wz-GaN with a cation-site Sc concentration of 33.3%, (0001) epitaxial film, -2% biaxial strain, alloy modeled by one Ga32Sc16N48 SQS, polarization reversal of 48 formula units along the lowest path found without constraints by DFT-PBEsol (remark: not checked against measurements) => barrier height for polarization switching 86.6 meV per formula unit
alpha-quartz germanium(IV) oxide (P3121), missing oxygen atom (v_O), charge +1, spin 1/2, about C1 symmetry, nucleus: O with 2 Ge at 1.74 to 1.77 Å, 1.77 Å from the atom with the most spin, the lower in isotropic coupling's size of 2 such by DFT-HSE06 (remark: this charge is never the stable one) => ¹⁷O principal hyperfine coupling constant (smallest in magnitude) -4.85 MHz, intermediate-magnitude principal value of the ¹⁷O hyperfine tensor -5.72 MHz, largest-magnitude principal value of the ¹⁷O hyperfine tensor -71.8 MHz, core-polarization contribution to the ¹⁷O isotropic hyperfine coupling constant 18.4 MHz
La-Mo co-doped m-ZrO2 (P21/c), 6.25 cat% La and 3.12 cat% Mo, cell and ions relaxed to zero stress, single Zr29La2MoO64 SQS cell by r2SCAN+rVV10 => mean static dielectric constant at fixed strain 21.5, smallest principal component of the clamped static dielectric tensor 17.1, middle principal static relative permittivity at fixed strain 22.7, greatest principal value of the static relative permittivity tensor at zero strain change 24.6
am-Al2O3 with a surface OH concentration of 7.2 per nm², surface O atom (bonded to H and 2 Al; donating an H bond to O; 2.5 Å below the adsorbate-free surface's top heavy atom) beside intact adsorbed AlCl3, adsorbed at a surface density of 0.90 × 10¹⁴ per cm² by r2SCAN ΔSCF on r2SCAN+rVV10 geometries (remark: its lab check passed, but had no case like this; one small patch, and a learned potential made the glass; the surface is metastable, as it has a lower form; a bond of the surface opens) => O 1s binding energy (referenced to the vacuum level of the adsorbate-free surface, calibrated to one measured line) 538.03 eV, O 1s binding energy shift relative to the substrate peak 2.00 eV, initial-state contribution to the O 1s core-level shift relative to the substrate peak 1.41 eV, O 1s core-level shift from the substrate line (final-state part only) 0.59 eV
reaction Cu(acac)2* → Cu(acac)* + acac* on Al-terminated θ-CuAl2(001) precovered with 10.9 O per nm², 1.83 nm² cell, acac: acetylacetonate by rev-vdW-DF2 (remark: this method missed its lab check on clean surfaces' barriers; the surface itself rearranges; the layer rearranges into a lower form than its reference; an adsorbed state may be short-lived; it may split as it lands; the layer has a lower arrangement that the search missed; counts from the reactant's rearranged layer; the top may be too high, as its layer is in a higher form than the reactant's; only an estimate, as no saddle converged; further bonds break past the saddle) => reaction barrier measured from the adsorbed reactant 0.06 eV
columbium (Nb) (Im-3m), free-standing 0.5 nm thick (100) film, at 300 K, for charge transport in the [001] direction in a slab of 3 atomic planes by PBEsol + non-self-consistent spin-orbit coupling on rescaled r2SCAN geometries (remark: not checked against measurements) => ballistic conductance per unit width at E − E_F = -0.2 eV 8.46 G₀/nm, ballistic conductance per unit width at E − E_F = -0.1 eV 8.11 G₀/nm, ballistic conductance per unit width at E − E_F = +0.1 eV 5.00 G₀/nm, ballistic conductance per unit width at E − E_F = +0.2 eV 3.87 G₀/nm
Σ11 (332)[1-10] symmetric tilt grain boundary in CsCl-type IrAl by RPBE (remark: not checked against measurements) => separation energy 2.91 J/m²
transition state 2 for aqueous-phase rupture of the Si–O bond by H₂O with H2SO4 assistance in a Si(OSiH3)F2-OSiH3 cluster representing SiO2, 3 further explicit waters, etchant at 1 mol/L, its parts already together, associative path; at this point: 2 H transfers by ωB97M-V/SMD//B3LYP-D4 => Wiberg bond order (WBO) of the silicon–oxygen bond to the leaving group 0.50, IAO net charge q(Si) of the central atom 1.97 e, net atomic charge of the leaving O from IAO population analysis -0.95 e
α-cristobalite SiO2(101) terminated by 4.9 non-geminal single silanol groups per nm², reaction O-SiCl3* + H2O → O-SiCl2(OH)* + HCl (co-reactant's ligand exchange; following O-H* + SiCl4 → O-SiCl3* + HCl; the grafted Si is bonded to one O of the surface), in-plane supercell area 1.63 nm² by ωB97M-V//r2SCAN+rVV10 with a CCSD(T) cluster correction (remark: r2SCAN+rVV10 missed its lab check on barriers; a higher saddle may lie on the way) => activation energy from the adsorbed state 0.92 eV, energy of the transition state above the separated reactants 0.24 eV, ΔE‡_rev (adsorbed products) 1.04 eV
indium zinc oxide (amorphous, 5 In per 1 Zn), O atom (bonded to 4 In; 2.92 Å from the defect) at interstitial H (charge -1; as H on metal; nearest metals In at 2.0 Å, In at 2.0 Å, In at 2.7 Å, In at 3.1 Å and In at 3.2 Å) by LAK on r2SCAN geometries (remark: such values missed their lab check; a learned potential made the glass; usually not the lowest form at this charge; includes a lasting rearrangement of the glass) => ¹⁷O C_Q 2.57 MHz
InMe3 adsorbed on amorphous HfO2 with 6.7 OH per nm², coverage 0.84 × 10¹⁴ cm⁻², molecular state by RPBE-D3//r2SCAN+rVV10 (remark: not checked against measurements; one small patch, and a learned potential made the glass) => E_ads (negative for stable adsorption) -0.98 eV
Rh5Si3 (Pbam), r2SCAN structure, axes c < a < b by r2SCAN+SOC + Boltzmann transport with a constant relaxation time (remark: the same calculation in r2SCAN missed its lab check on Hall coefficients for a constant mean free path) => ordinary Hall coefficient R_0 at 295 K in a weak field parallel to a (negative for electron-like carriers) 1.46 ×10⁻¹⁰ m³/C, low-field Hall coefficient R_0 for H ∥ b at T = 295 K 1.64 ×10⁻¹⁰ m³/C, ordinary part of the weak-field Hall coefficient at 295 K for H//c (R_H < 0 if electron-like) -0.449 ×10⁻¹⁰ m³/C, 295 K ordinary Hall coeff. (low field, avg. over directions, − for electrons, + for holes) 0.883 ×10⁻¹⁰ m³/C